RbGd2F7 (C2/m) was studied in GGA-PBE, where its magnetic moment equals 1.40 μ_B/atom.

Within r2SCAN meta-GGA, germanous chloride (Pnma) is found to have an ε∞ (r2SCAN) of 4.39.

Within r2SCAN meta-GGA, KW(PO4)2 (C2/m) is found to have a G-modulus of 26 GPa and an E-modulus of 64 GPa.

Within r2SCAN+U, iron(III) oxyfluoride (Pca21) is found to have a maximum on-site magnetic moment of 3.84 Bohr magnetons, a spontaneous magnetization of 0.00 T and an energy of the lowest non-ferromagnetic order relative to the ferromagnetic state of -237 meV per magnetic atom. When FeOF (P42/mnm) is measured, the ordered moment is 4.8 μB (for Fe, 4.2 K).

Within r2SCAN meta-GGA, HeAl2F6 (Fd-3m) is found to have a magnetic moment of 0.00 μ_B/atom.

Ni5O8 (R-3m) was studied in r2SCAN+U, where its mass density equals 5.25 g/cm³.

Within r2SCAN meta-GGA, Yb2NiGa (Amm2) is found to have a volume per atom of 22.0 Å3/atom.

Within r2SCAN meta-GGA, CaRhF7 (Imma) is found to have a volume per atom of 17.3 Å3/atom.

Cd3Tl2Sb3 (C2/m) was studied in HSE06 hybrid DFT, where its calculated direct gap Eg^dir equals 0.60 eV.

Within r2SCAN meta-GGA, CuPa2O6 (P21/c) is found to have a volume per atom of 12.5 Å3/atom.

Within r2SCAN meta-GGA, Cs2H17 (Pmm2) is found to have a calculated bandgap of 2.95 eV.

RbAuCl3 (I4/mmm) (gap: HSE06, wavelength: 589, thickness: 500) was studied in an independent-particle absorption spectrum (r2SCAN+rVV10, shifted to HSE06's gap), where its calculated absorption onset relative to the band gap equals 0.06 eV, its spread in the absorption edge across light polarizations equals 0.81 eV, its α(589 nm) equals 46.06 per μm, its theoretical maximum solar cell efficiency for a film 500 nm thick equals 22.1 % and its 589 nm birefringence equals 0.669.

Within DD-RSH-CAM with spin-orbit coupling, Ba5Lu2Hf5O18 (P3) is found to have a calculated difference between the lowest direct and fundamental band gaps (E_dir − Eg) in DD-RSH-CAM of 0.05 eV.

PdICl (Pc) was studied in r2SCAN+rVV10, where its energy per unit area required to peel a layer from the bulk equals 19.5 meV/Å^2.

Within r2SCAN+U, Fe7O9F3 (P1) is found to have a maximum on-site magnetic moment of 3.91 Bohr magnetons, a spontaneous magnetization of 0.29 T and an energy of the lowest non-ferromagnetic order relative to the ferromagnetic state of -240.4 meV per magnetic atom.

Within r2SCAN+rVV10, CrH(NH2)2 (C2/c) is found to have a mass density of 2.21 g/cm³, an energy above the convex hull of competing phases of 27 meV per atom and an E_coh of 3.52 eV atom⁻¹.

CsCuPd2S4 (Cmmm) was studied in r2SCAN meta-GGA, where its mass density equals 4.22 g/cm³, its energy above the convex hull of competing phases equals 37 meV per atom and its E_coh equals 3.68 eV atom⁻¹.

Within r2SCAN meta-GGA, FeNi3Be4 (P4/mmm) is found to have a volume per atom of 8.8 Å3/atom.

Within GGA-PBE, MgBe5N4 (P21/m) is found to have a magnetic moment of 0.00 μ_B/atom.

EuSc2ThO6 (Pmc21) was studied in r2SCAN meta-GGA (remark: the magnetic order is undecided), where its maximum on-site magnetic moment equals 6.67 Bohr magnetons, its spontaneous magnetization equals 0.62 T and its energy of the lowest non-ferromagnetic order relative to the ferromagnetic state equals 0.0 meV per magnetic atom.

Within r2SCAN meta-GGA, Na3TiPt4 (I-43m) is found to have a formation energy from the elements of -0.19 eV atom⁻¹.

Within r2SCAN meta-GGA, Sr3Fe2O5I2 (I4/mmm) is found to have a mass density of 5.15 g/cm³, an energy above the convex hull of competing phases of -6 meV per atom and an E_coh of 4.91 eV atom⁻¹.

KBaMg3As3 (P4/nmm) was studied in r2SCAN+rVV10, where its mass density equals 3.82 g/cm³, its energy above the convex hull of competing phases equals 27 meV per atom and its E_coh equals 3.24 eV atom⁻¹.

BaSr2Cl6 (I4/mmm) was studied in r2SCAN meta-GGA, where its mass density equals 3.23 g/cm³, its energy above the convex hull of competing phases equals 7 meV per atom and its E_coh equals 4.37 eV atom⁻¹.